[DFT (r2SCAN)] CaMg3Se4 (Cm, #8): lowest ω_opt(Γ) (< 0 if imaginary) = 43.93 cm-1, average ε_∞ = 4.140, long-wavelength index of refraction (isotropic average) = 2.035
[PET-OMat-S (machine-learned potential)] CaMn2Bi2 (P21/m) (remark: not the ground state): lowest ω_opt(Γ) (< 0 if imaginary) = 39.89 cm-1
[DFT (PBEsol)] MgZn5O6 (P-3m1, #164), [0001] axis strained uniaxially by +1%: lowest ω_opt(Γ) (< 0 if imaginary) = 64.09 cm-1
[DFT (r2SCAN)] K2NaLiZn2O4 (Cm, #8): lowest ω_opt(Γ) (< 0 if imaginary) = 79.19 cm-1, average ε_∞ = 3.179, long-wavelength index of refraction (isotropic average) = 1.783
[PET-OMat-S (machine-learned potential)] HfSiGe2O8 (P2/m, #10): lowest ω_opt(Γ) (< 0 if imaginary) = 115.2 cm-1, average lattice thermal conductivity at 300 K = 14.23 W m-1 K-1, directionally averaged lattice thermal conductivity at 300 K without isotope scattering = 14.46 W m-1 K-1
[rVV10] H2GaCl5 (P1, #1): lowest ω_opt(Γ) (< 0 if imaginary) = 49.84 cm-1
[PET-OMat-S (machine-learned potential)] ScMgLa2 (Pmm2): lowest ω_opt(Γ) (< 0 if imaginary) = 50.69 cm-1
[optPBE-vdW] SrCaAu2Ga2 (P-3m1, #164): lowest ω_opt(Γ) (< 0 if imaginary) = 56.26 cm-1